DFT results

formula; case; functional; remark; result
gaseous Zn(NHMe)2⁻; doublet, anion of: bis(methylamido)zinc; ωB97X-D3(BJ); the ion is at best metastable; "stockholder (Hirshfeld) charge on Zn -0.01 e; Hirshfeld charge on each methylamido ligand -0.50 e; unpaired spin population on zinc from Hirshfeld analysis 0.77; Hirshfeld spin population on each methylamido ligand 0.13"
gaseous ZnCpCl⁺; doublet, rearranged, cation of: chloro(cyclopentadienyl)zinc; ωB97X-D3(BJ); -; "stockholder (Hirshfeld) charge on Zn 0.64 e; stockholder (Hirshfeld) charge on Cl -0.21 e; unpaired spin population on zinc from Hirshfeld analysis 0.01; unpaired spin population on chlorine from Hirshfeld analysis 0.00"
gaseous ZnH(OH); name: hydrido(hydroxo)zinc; ωB97X-D3(BJ); -; "stockholder (Hirshfeld) charge on Zn 0.47 e; charge from Hirshfeld population analysis on the lone H bound to the central Zn -0.15 e; Hirshfeld charge of the hydroxo ligand -0.33 e"
gaseous ZnH(OEt)⁺; doublet, cation of: ethoxohydridozinc; ωB97X-D3(BJ); -; "stockholder (Hirshfeld) charge on Zn 0.67 e; charge from Hirshfeld population analysis on the lone H bound to the central Zn -0.06 e; net Hirshfeld charge on the ethoxide ligand 0.39 e; unpaired spin population on zinc from Hirshfeld analysis 0.03; net Hirshfeld spin population at the lone H ligand of the central Zn 0.00; spin population on the ethoxido ligand from Hirshfeld analysis 0.98"
gaseous ZnMe(iPr)⁺; doublet, cation of: isopropyl(methyl)zinc; ωB97X-D3(BJ); -; "stockholder (Hirshfeld) charge on Zn 0.62 e; Hirshfeld (stockholder) charge of the coordinated methyl group -0.01 e; sum of Hirshfeld atomic charges over the isopropyl group 0.39 e; unpaired spin population on zinc from Hirshfeld analysis 0.12; Hirshfeld spin population of the methyl group 0.15; Hirshfeld spin population on the isopropyl ligand 0.73"
gaseous ZnEt(iPr)⁻; doublet, anion of: ethyl(isopropyl)zinc; ωB97X-D3(BJ); "more diffuse functions might bind the anion more; the ion is at best metastable"; "stockholder (Hirshfeld) charge on Zn 0.03 e; ethyl ligand charge (Hirshfeld) -0.51 e; sum of Hirshfeld atomic charges over the isopropyl group -0.52 e; unpaired spin population on zinc from Hirshfeld analysis 0.61; Hirshfeld spin population of the C2H5 ligand 0.20; Hirshfeld spin population on the isopropyl ligand 0.18"
gaseous ZnO⁺; doublet, cation of: zinc monoxide; ωB97X-D3(BJ); -; "stockholder (Hirshfeld) charge on Zn 1.13 e; stockholder (Hirshfeld) charge on O -0.13 e; unpaired spin population on zinc from Hirshfeld analysis -0.04; unpaired spin population on oxygen from Hirshfeld analysis 1.03"
gaseous ZnMe2(NCMe)⁺; doublet, cation of: (acetonitrile)dimethylzinc; ωB97X-D3(BJ); -; "stockholder (Hirshfeld) charge on Zn 0.58 e; lowest sum of Hirshfeld atomic charges over one CH3 ligand -0.07 e; most positive Hirshfeld ligand charge q(CH3) 0.15 e; Hirshfeld charge on the acetonitrile ligand 0.34 e; unpaired spin population on zinc from Hirshfeld analysis 0.13; minimum stockholder (Hirshfeld) spin population summed over the atoms of one methyl ligand 0.18"
gaseous Zn(acac)2; name: bis(acetylacetonato)zinc; ωB97X-D3(BJ); -; "stockholder (Hirshfeld) charge on Zn 0.55 e; Hirshfeld charge on each acetylacetonato ligand -0.28 e"
gaseous ZnCl(O2CH); name: chloro(formato)zinc; ωB97X-D3(BJ); -; "stockholder (Hirshfeld) charge on Zn 0.62 e; stockholder (Hirshfeld) charge on Cl -0.30 e; Hirshfeld charge on the formato ligand -0.32 e"
gaseous ZnCl(OSiH3); name: chloro(siloxo)zinc; ωB97X-D3(BJ); -; "stockholder (Hirshfeld) charge on Zn 0.64 e; stockholder (Hirshfeld) charge on Cl -0.28 e; Hirshfeld charge on the siloxo ligand -0.36 e"
gaseous Zn(SiH3)⁻; singlet, anion of: (silyl)zinc; ωB97X-D3(BJ); -; "stockholder (Hirshfeld) charge on Zn -0.38 e; net charge on the silyl ligand from Hirshfeld analysis -0.62 e"
gaseous Zn(NHtBu)⁺; singlet, cation of: (tert-butylamido)zinc; ωB97X-D3(BJ); the ion is at best metastable; "stockholder (Hirshfeld) charge on Zn 0.84 e; Hirshfeld charge on the tert-butylamido ligand 0.16 e"
gaseous ZnH(OSiMe3)⁻; doublet, anion of: hydrido(trimethylsiloxo)zinc; ωB97X-D3(BJ); -; "stockholder (Hirshfeld) charge on Zn -0.10 e; charge from Hirshfeld population analysis on the lone H bound to the central Zn -0.24 e; Hirshfeld charge on the trimethylsiloxo ligand -0.66 e; unpaired spin population on zinc from Hirshfeld analysis 0.81; net Hirshfeld spin population at the lone H ligand of the central Zn 0.11; Hirshfeld spin population on the trimethylsiloxo ligand 0.08"
gaseous ZnH(OtBu)⁺; doublet, cation of: (tert-butoxo)hydridozinc; ωB97X-D3(BJ); -; "stockholder (Hirshfeld) charge on Zn 0.63 e; charge from Hirshfeld population analysis on the lone H bound to the central Zn -0.07 e; net charge on the t-BuO group from Hirshfeld population analysis 0.44 e; unpaired spin population on zinc from Hirshfeld analysis 0.03; net Hirshfeld spin population at the lone H ligand of the central Zn 0.00; Hirshfeld spin density on the OtBu ligand 0.98"
gaseous Zn(MeCp); name: (methylcyclopentadienyl)zinc; ωB97X-D3(BJ); -; "stockholder (Hirshfeld) charge on Zn 0.24 e; Hirshfeld charge of the methylcyclopentadienyl group -0.24 e; unpaired spin population on zinc from Hirshfeld analysis 0.89; Hirshfeld spin population of the methylcyclopentadienyl group 0.11"
gaseous ZnMe(dmae)⁺; doublet, rearranged, cation of: (2-dimethylaminoethoxo)(methyl)zinc; ωB97X-D3(BJ); -; "stockholder (Hirshfeld) charge on Zn 0.59 e; unpaired spin population on zinc from Hirshfeld analysis 0.00"
gaseous ZnEt(OtBu)⁻; doublet, anion of: (tert-butoxo)(ethyl)zinc; ωB97X-D3(BJ); the ion is at best metastable; "stockholder (Hirshfeld) charge on Zn 0.05 e; ethyl ligand charge (Hirshfeld) -0.43 e; net charge on the t-BuO group from Hirshfeld population analysis -0.62 e; unpaired spin population on zinc from Hirshfeld analysis 0.68; Hirshfeld spin population of the C2H5 ligand 0.15; Hirshfeld spin density on the OtBu ligand 0.17"
gaseous Zn(NH2); name: amidozinc; ωB97X-D3(BJ); -; "stockholder (Hirshfeld) charge on Zn 0.27 e; q_Hirshfeld(NH2 ligand) -0.27 e; unpaired spin population on zinc from Hirshfeld analysis 0.83; Hirshfeld spin population on the NH2 ligand 0.17"
gaseous ZnEt2; name: diethylzinc (DEZ); ωB97X-D3(BJ); -; "stockholder (Hirshfeld) charge on Zn 0.48 e; charge per ethyl group (Hirshfeld) -0.24 e"
gaseous ZnMe(NEtMe)⁻; doublet, anion of: (ethylmethylamido)(methyl)zinc; ωB97X-D3(BJ); the ion is at best metastable; "stockholder (Hirshfeld) charge on Zn -0.02 e; Hirshfeld (stockholder) charge of the coordinated methyl group -0.42 e; Hirshfeld charge on the NEtMe ligand -0.56 e; unpaired spin population on zinc from Hirshfeld analysis 0.74; Hirshfeld spin population of the methyl group 0.14; spin population on the NMeEt fragment from Hirshfeld analysis 0.12"
gaseous ZnMe(OMe)⁺; doublet, cation of: methoxo(methyl)zinc; ωB97X-D3(BJ); -; "stockholder (Hirshfeld) charge on Zn 0.70 e; Hirshfeld (stockholder) charge of the coordinated methyl group -0.04 e; total Hirshfeld charge of the OCH₃ ligand 0.34 e; unpaired spin population on zinc from Hirshfeld analysis 0.03; Hirshfeld spin population of the methyl group -0.01; methoxido ligand spin population from Hirshfeld analysis 0.98"
gaseous ZnEt2(py)⁻; doublet, anion of: diethyl(pyridine)zinc; ωB97X-D3(BJ); -; "stockholder (Hirshfeld) charge on Zn 0.42 e; charge per ethyl group (Hirshfeld) -0.39 e; Hirshfeld charge on the pyridine ligand -0.62 e; unpaired spin population on zinc from Hirshfeld analysis 0.02; Hirshfeld spin population on each ethyl ligand 0; Hirshfeld spin population on the pyridine ligand 0.98"
gaseous ZnF(acac)⁻; doublet, anion of: (acetylacetonato)fluorozinc; ωB97X-D3(BJ); -; "stockholder (Hirshfeld) charge on Zn 0.54 e; stockholder (Hirshfeld) charge on F -0.47 e; acac ligand charge (Hirshfeld) -1.08 e; unpaired spin population on zinc from Hirshfeld analysis 0.01; unpaired spin population on fluorine from Hirshfeld analysis 0.00; Hirshfeld spin population on the acetylacetonato ligand 0.99"